First-principles data

Task: estimate the HSE06 on r2SCAN geometries result for a Zn atom (bonded to 4 O; 3.46 Å from the defect) at an O vacancy (charge +2; the missing O was bonded to 1 In and 2 Ga; nearest metals In at 2.1 Å, Ga at 2.6 Å, Ga at 2.7 Å, Ga at 2.8 Å and Zn at 3.0 Å) in a-InGaZnO$_{4}$ (remark: such values missed their lab check; a learned potential made the glass; includes a lasting rearrangement of the glass).
Answer: ⁶⁷Zn NMR quadrupolar coupling parameter C_Q 32.0 MHz